{"formula": "silicon (Si)", "case": "Bi–vacancy pair (E center) (Bi(Si)–V(Si)), charge 0, spin 1/2, about Cs symmetry, nucleus: Si with 4 Si at 2.36 Å, 6.66 Å from the atom with the most spin", "xc": "hybrid DFT (HSE06)", "remark": "the ground state is unsure; may be spin-contaminated", "spin density integrated over the atom's Voronoi cell [electrons]": -0.032, "PAW-sphere s spin population of the atom [electrons]": -0.003, "integrated p spin density inside the atomic PAW sphere [electrons]": -0.012, "integrated d spin density inside the atomic PAW sphere [electrons]": -0.001}
{"formula": "transition state of the gas-phase reaction MoO2(acac)2 + cyclo[NHSiH2NHSiH2] → MoO2(cyclo[NSiH2NHSiH2])(acac) + Hacac", "case": "singlet path; second reactant: a molecular model of a silazane ring of two Si; surface modeled: silicon nitride; Hacac: acetylacetone (enol), acac: acetylacetonate", "xc": "ωB97X-V", "H···O separation in the nascent bond [Å]": 1.19, "Mayer bond order of the forming H-O bond": 0.58}
{"formula": "layered hexagonal (held flat) AlN with Ti on 8.33% of the cation sites and C on 8.33% of the anion sites", "case": "stress-free, one quasi-random Al44Ti4C4N44 cell", "xc": "r²SCAN+rVV10", "volume/cation [Å3]": 19.85, "ratio of lattice constants c/a": 1.257}
{"formula": "bare monoclinic ZrO2(-111)", "case": "O atom (bonded to H and O, and to Zr of the surface; donating an H bond to O) of intact adsorbed H2O2, coverage 0.75 per nm²", "xc": "r²SCAN+rVV10", "remark": "at best metastable, as a reacted form is lower", "O–H bond length [Å]": 1.05, "O–O bond length [Å]": 1.45, "distance from adsorbate O to the bonded surface Zr atom [Å]": 2.28, "H···O hydrogen-bond length (as donor) [Å]": 1.48, "height above the topmost non-hydrogen atom of the adsorbate-free surface [Å]": 0.7}
{"formula": "gas-phase dissociative electron attachment e⁻ + CoCp(PMe3) → CoCp⁻ + PMe3", "xc": "ωB97M-V//ωB97X-D3(BJ)", "remark": "not checked against measurements; a structure keeps a stray imaginary mode", "thermochemical threshold at 0 K [eV]": 1.21}
{"formula": "amorphous In-Zn oxide (In:Zn = 5:1)", "case": "O atom (bonded to 4 In at 2.17 to 2.40 Å), defect-free, quenched sample 3", "xc": "LAK on r²SCAN geometries", "remark": "such values missed their lab check; a learned potential made the glass", "¹⁷O quadrupolar coupling constant C_Q [MHz]": 3.11}
{"formula": "vanadium disilicide (VSi2)", "sg": "P6222", "case": "S in an interstitial position (S(i)), p(S2) = 1 bar, compound formation neglected", "xc": "PBEsol on rescaled r²SCAN geometries", "remark": "not checked against measurements", "log₁₀ ceq (dissolved S atoms per host atom, T = 100 °C)": -63.5, "log₁₀ ceq (dissolved S atoms per host atom, T = 400 °C)": -37.7, "log₁₀ ceq (dissolved S atoms per host atom, T = 800 °C)": -25.6}
{"formula": "interstitial oxygen near the interfaces of SiO2 with the two polar faces of GaN", "case": "0.2 Å into the GaN from interface 1, the Ga face, (0001), of GaN against SiO2, bonded to 2 Ga + 1 N at charge +2, bonded to 3 Ga at charge -2", "xc": "hybrid DFT (HSE06)", "remark": "one site in one model; a metastable level; this method missed its lab check", "thermodynamic charge transition level ε(0/-1) referenced to the GaN valence band maximum [eV]": 2.41, "conduction band minimum of GaN minus the (0/-1) charge transition level [eV]": 0.80, "(0/-1) charge transition level above the VBM of amorphous SiO2 [eV]": 3.45, "(0/-1) charge transition level below the CBM of amorphous SiO2 [eV]": 4.02, "thermodynamic charge transition level ε(-1/-2) referenced to the GaN valence band maximum [eV]": 2.09, "conduction band minimum of GaN minus the (-1/-2) charge transition level [eV]": 1.12}
{"formula": "gaseous Nb(SiMe3)F3", "case": "name: trifluoro(trimethylsilyl)niobium", "xc": "ωB97M-V//ωB97X-D3(BJ)", "remark": "not checked against measurements", "adiabatic electron affinity [eV]": 1.48}
{"formula": "SiO2(101) (α-cristobalite, 4.9 single silanols/nm²)", "case": "reaction O-As(NMe2)2* + H2O → O-As(NMe2)(OH)* + HNMe2 (co-reactant's ligand exchange; following O-H* + As(NMe2)3 → O-As(NMe2)2* + HNMe2; the grafted As is bonded to one O of the surface), lateral cell size 1.63 nm²", "xc": "transition-state theory on HSE06-D3(BJ)//r²SCAN+rVV10", "remark": "r2SCAN+rVV10 missed its lab check on barriers", "log10 of the barrier-crossing rate in s⁻¹ per vacant site from the gas phase at 100 °C and 1 Torr": -5.0, "log10 of the barrier-crossing rate in s⁻¹ per vacant site from the gas phase at 200 °C and 1 Torr": -3.6, "log10 of the barrier-crossing rate in s⁻¹ per vacant site from the gas phase at 300 °C and 1 Torr": -2.6, "log10 of the barrier-crossing rate in s⁻¹ per vacant site from the gas phase at 400 °C and 1 Torr": -1.9, "common logarithm of the rate coefficient in s⁻¹ for reaction from the adsorbed state at T = 100 °C": -3.9, "common logarithm of the rate coefficient in s⁻¹ for reaction from the adsorbed state at T = 200 °C": -0.4}
{"formula": "O-vacancy defect near the interface of an amorphous HfO2 film on amorphous InGaZn4O7", "case": "0.6 Å into the a-InGaZn4O7 from interface 1", "xc": "HISS", "remark": "one site in one model; one charge is only metastable; the glass itself may hold the carrier; the defect moves or rebonds away from this site; a lower state of another sort isn't counted; a lower structure may be missing; the same calculation in HSE06 missed its lab check", "(+2/0) charge transition level above the VBM of amorphous InGaZn4O7 [eV]": 3.87}
{"formula": "Mg_4 cluster on TiN(111) with NH at 100% of the next-layer N sites", "case": "lowest-energy isomer identified, without surface reaction", "xc": "r²SCAN+rVV10", "remark": "this method missed its lab check; an idealized termination", "Eb = [n E_adatom/slab − E_cluster/slab − (n − 1) E_slab]/n [eV]": -0.02, "detachment energy of one atom to an isolated adatom [eV]": -0.24, "formation energy per atom relative to the bulk metal [eV]": 0.17, "average binding energy per atom of the supported cluster, free-atom reference (positive = bound) [eV]": 1.65, "energy required to break up into separate 2- and 2-atom clusters on the surface [eV]": -0.23}
{"formula": "gallium nitride (GaN)", "case": "Fe replacing Ga adjacent to P replacing N (Fe(Ga)–P(N)), charge +1, spin 2, about C3v symmetry, nucleus: Ga with 4 N at 1.94 to 1.96 Å, 3.24 Å from the atom with the most spin, mean of 6 alike", "xc": "r²SCAN on HSE06 geometries", "remark": "may be spin-contaminated", "nuclear quadrupole coupling constant (NQCC) of gallium-69 [MHz]": -5.92, "spin density integrated over the atom's Voronoi cell [electrons]": 0.012}
{"formula": "4H-silicon carbide", "case": "Mg replacing Si adjacent to the Si vacancy (Mg(Si)–V(Si)), Si_k–Si_k site pair, M(q = 0) = 0 μ_B, M(q = -1) = 1 μ_B, with the q = 0 state metastable", "xc": "HISS", "remark": "the same atoms are lower as another defect; may be a broken-symmetry spin state", "mass-weighted atomic displacement between the relaxed 0 and -1 charge states [amu^½ Å]": 1.00, "largest single-atom relaxation between charge states 0 and -1 [Å]": 0.13}
{"formula": "a-In-Zn-O (cation ratio In:Zn = 2:1)", "case": "mean spectrum of 8 random O atoms, quenched structure 2, no defects, broadening of 1 eV, energy axis shifted so the ZnO peak matches experiment", "xc": "r²SCAN with half a core hole", "remark": "such values missed their lab check; a learned potential made the glass", "X-ray absorption onset E_onset at the O K edge (0.25 Mb criterion) [eV]": 531.27, "O K-edge absorption centroid position in the 528–548 eV window [eV]": 538.49, "energy position of peak 1 of 2 in the O K-edge X-ray absorption near-edge structure [eV]": 533.3, "O K-edge absorption peak energy (2nd of 2 peaks) [eV]": 539.0}
{"formula": "Sn_Ta in a-Ta50Si20N30", "case": "sample mean, one value per site", "xc": "PBEsol on r²SCAN geometries", "remark": "not checked against measurements; a learned potential made the glass; sites were chosen for an easy hop of the host's atom", "Eb(solute–V_Ta), neighbouring pair, positive for attraction [eV]": 0.57}
{"formula": "amorphous mixed oxide of indium, gallium and zinc in the atomic proportions 1:3:6", "case": "O atom (neighbours Ga at 1.87 Å (which has 4 O), Ga at 1.88 Å (4 O), Zn at 2.00 Å (4 O); 3.69 Å from the defect) at interstitial H (charge -1; as H on metal; nearest metals Zn at 1.7 Å, Ga at 1.9 Å, Ga at 2.8 Å, In at 2.8 Å and Zn at 2.9 Å)", "xc": "DFT (r2SCAN)", "remark": "such values missed their lab check; a learned potential made the glass; usually not the lowest form at this charge", "¹⁷O quadrupolar coupling constant C_Q [MHz]": 5.01, "EFG tensor asymmetry": 0.50}
{"formula": "Zn-on-Al substitutional defect near the amorphous Al2O3/amorphous InGaZnO4 heterointerface", "case": "within a-Al2O3, 0.9 Å beyond interface 1, first shell of 4 O", "xc": "hybrid DFT (HSE06)", "remark": "one site in one model; includes a wider rearrangement of the stack; involves a charge at which the stack's own anions bond to each other; not converged with the cell's size; this method missed its lab check; includes rebonding", "ΔQ between the relaxed geometries of charge states +1 and -1 [amu^½ Å]": 18.2}
{"formula": "gaseous PhNO2", "case": "name: nitrobenzene", "xc": "binary-encounter-Bethe (BEB) theory on G0W0 levels//ωB97X-D3(BJ)", "remark": "not checked against measurements", "σ_ion (total, electron impact, 12 eV) [Å²]": 0.576, "σ_ion (total, electron impact, 15 eV) [Å²]": 2.16, "σ_ion (total, electron impact, 20 eV) [Å²]": 5.48, "σ_ion (total, electron impact, 30 eV) [Å²]": 11.0, "σ_ion (total, electron impact, 50 eV) [Å²]": 16.0, "σ_ion (total, electron impact, 70 eV) [Å²]": 17.4}
{"formula": "a-InGaZnO4 (6.9 OH/nm²)", "case": "surface Ga atom (bonded to 3 O, and to N of the adsorbate; 1.2 Å below the adsorbate-free surface's top heavy atom) beside the adsorbed product of the step O-Ti(NMe2)3* + H2O → O-Ti(NMe2)2(OH)* + HNMe2 (earlier: Ti(NMe2)4 binds at O-H and loses NMe2 as HNMe2), 0.86 nm⁻² coverage", "xc": "r²SCAN on r²SCAN+rVV10 geometries", "remark": "one small patch, and a learned potential made the glass; the surface is metastable, as it has a lower form; the product may have lower forms", "Bader charge on Ga in the ground state [e]": 1.83, "final-state Bader charge of Ga, including the core-hole charge [e]": 2.20}
{"formula": "reaction MoH2Cp2* → MoH2(cyclo[CCHCHCHCH])(Cp)* + H* on Mo(321) precovered with 6.6 CO per nm²", "case": "lateral cell area: 1.67 nm²", "xc": "rev-vdW-DF2", "remark": "the barrier may be too low, as DFT didn't follow the whole path; DFT didn't follow the whole path", "length of the breaking C-H bond in the transition state [Å]": 1.57, "magnitude of the TS imaginary frequency with the slab atoms held fixed [cm^-1]": 747, "q_Bader(ads) at the TS [e]": -0.95, "ZPVE correction to the forward barrier height [eV]": -0.07}
{"formula": "H_i defect in amorphous In-Al-Zn oxide, cation ratio In:Al:Zn = 3:1:2", "case": "site-averaged value", "xc": "DD-PBE0 + transition-state theory with r²SCAN prefactors", "remark": "a learned potential made the glass; not checked against measurements; in r2SCAN it would probably ionise first at some sites; a larger cell would probably lower r2SCAN's barrier at most sites", "lg(k/s⁻¹) at 100 °C of the lowest-barrier reaction turning metal-bound H into hydroxyl, q = -1": -1.5, "lg(k/s⁻¹) at 250 °C of the lowest-barrier reaction turning metal-bound H into hydroxyl, q = -1": 2.7, "lg(k/s⁻¹) at 400 °C of the lowest-barrier reaction turning metal-bound H into hydroxyl, q = -1": 5.1}
{"formula": "titanium silicon carbide (Ti3SiC2)", "sg": "P63/mmc", "case": "Ga in an interstitial position (Ga(i))", "xc": "DFT (r2SCAN)", "remark": "not checked against measurements; it pushes an atom of Si off its site", "dissolution energy of Ga, referenced to bulk Ga [eV]": 1.06}
{"formula": "shorted capacitor of monoclinic (P21/c) HfO2 (001) between RuAl(110) electrodes", "case": "8 cation planes thick, clamped to the polar phase's lattice, twofold axis a along the polar phase's long axis, CsCl-type RuAl strained to fit the film, abrupt single-domain model", "xc": "TASK on r²SCAN+rVV10 geometries", "remark": "not checked against measurements", "magnitude of E⊥ in the film [MV/cm]": 0.5}